DFT results

compound  system  functional  remark  result
Rh_2 supported on CH<sub>3</sub>-passivated Si(111), every top-layer Si atom capped by a single CH<sub>3</sub>  lowest form found, unreacted with the surface  HSE06+D3(BJ)//r2SCAN+rVV10  the same calculation in r2SCAN+rVV10 missed its lab check; may include a change of the surface itself; rests on an intact structure that is metastable against reacting with the surface; the program warned about an electronic state  mean adsorption energy per atom relative to free atoms (positive = exothermic) 1.84 eV
a 2-atom Sn cluster on bare α-Al2O3(0001)  lowest form found, unreacted with the surface  rev-vdW-DF2  the same calculation in r2SCAN+rVV10 missed its lab check; the program warned about an electronic state  mean adsorption energy per atom relative to free atoms (positive = exothermic) 2.47 eV
Ni_5 on low-temperature (α) cristobalite SiO<sub>2</sub>(101), 4.9 F·nm⁻²  lowest form found, unreacted with the surface  rev-vdW-DF2  the same calculation in r2SCAN+rVV10 missed its lab check; the program warned about an electronic state  mean adsorption energy per atom relative to free atoms (positive = exothermic) 2.60 eV
cluster of 4 Pt atoms on Ru(0001)  lowest form found, unreacted with the surface  PBEsol  the same calculation in r2SCAN+rVV10 missed its lab check; a larger cell may hold a lower, longer shape; the program warned about an electronic state  mean adsorption energy per atom relative to free atoms (positive = exothermic) 6.15 eV
adsorbed manganese cluster of 4 atoms on clean monoclinic HfO<sub>2</sub>(-111)  lowest form found, unreacted with the surface  r2SCAN+rVV10  this method missed its lab check  mean adsorption energy per atom relative to free atoms (positive = exothermic) 2.09 eV; fragmentation energy, N → 2 + 2 atoms, both fragments adsorbed 1.09 eV
Mo ad-cluster of 4 atoms on a freestanding MoS<sub>2</sub> sheet one layer thick, lacking one in 16 of its top S atoms  lowest form found, unreacted with the surface  HSE06+D3(BJ)//r2SCAN+rVV10  the same calculation in r2SCAN+rVV10 missed its lab check; rests on an intact structure that is metastable against reacting with the surface  mean adsorption energy per atom relative to free atoms (positive = exothermic) 3.75 eV
supported Sn_3 cluster on bare GaN(10-10)  lowest form found, unreacted with the surface  PBEsol  the same calculation in r2SCAN+rVV10 missed its lab check; the program warned about an electronic state  mean adsorption energy per atom relative to free atoms (positive = exothermic) 3.45 eV